Formula	Space group	Theory	Result
NdNiRuGe2	P4/nmm	linear response in r2SCAN	electron-phonon coupling λ 0.47
FeSi-type OsSi	P213	r2SCAN	shear modulus 88.1 GPa; Young's modulus 234 GPa